DFT results

formula	space group	theory	result
Zr6CN5	R32	PET-OMat-S (machine-learned potential)	Voigt–Reuss–Hill shear modulus 88.48 GPa; Young's modulus E in the Hill approximation 232.4 GPa; elastic tensor component C$_{11}$ 355.1 GPa; elastic tensor component C$_{12}$ 131.8 GPa; elastic tensor component C$_{13}$ 97.25 GPa; elastic tensor component C$_{33}$ 516.7 GPa
LuScAs$_2$O$_8$	I-4m2	PBEsol	low-frequency dielectric constant 12